Calculated properties

* LaPdCdCu (F$\bar{4}$3m, cubic): DFT (PBE) density of states within about 0.2 eV of the Fermi level 0.532 states/eV per atom, mean Fermi velocity 5.553 10⁵ m/s